crystal	space group	case	method	bond length N-Ta (at the defect) [Å]
rutile SnO2	P42/mnm	N on O's site next to Ta on Sn's site, charge 0, Cs symmetry	HSE06 at r2SCAN's lattice	1.887